Task: estimate the LAK result for PbSSeSn in R3m, No. 160 (biaxially strained by +0.8% in the (0001) plane) (remark: doubtful: it relaxed to a cell whose proportions differ from the given one's by over 8%).
Answer: calculated smallest valence-to-conduction band gap at the same k-point 1.179 eV